Computed values

ZrB2 [P6/mmm], AlB2-type structure, in shear on (11-20) along [0001], other stresses relaxed | r2SCAN meta-GGA (remark: past the first instability in r2SCAN) | smallest zirconium–boron separation at maximum stress between atoms that were neighbours at zero strain: 2.35 Å | longest Zr-B distance at maximum stress among pairs that are neighbours in the undeformed lattice: 2.95 Å | shortest interatomic distance d(B–B) at the highest stress for pairs that were neighbours before straining: 1.82 Å | maximum B-B distance at maximum stress among pairs that are neighbors at zero strain: 1.98 Å